DFT results

| Crystal | Space group | Theory | Formation energy from the elements [eV atom⁻¹] |
|---|---|---|---|
| rhombohedral BeCd2Zn5S8 | R3m, rhombohedral | MACE-MPA-0 (machine-learned potential) | -0.75 |